crystal & system & theory & remark & result \\
\hline
orthorhombic (Pca2_1) ZrO$_{2}$(001) ferroelectric capacitor with W(110) electrodes at zero bias & 8 cation planes thick, bcc W strained to fit the film, abrupt single-domain model, polarization counted from cubic fluorite, with 1/2 O removed and 1/2 N added for each outermost cation at its top interface, polarized away from the top interface & TASK on r²SCAN+rVV10 geometries & not checked against measurements & E$_{z}$ in the film (+z along the out-of-plane polarization) 2.7 MV/cm \\
migration of F along a Σ3 [1$\bar{1}$0](111) symmetric tilt grain boundary in fcc-Rh & - & DFT (PBEsol) & the same calculation in r2SCAN missed its lab check & segregation energy relative to the most stable site in bulk Rh (negative = favourable) -0.17 eV \\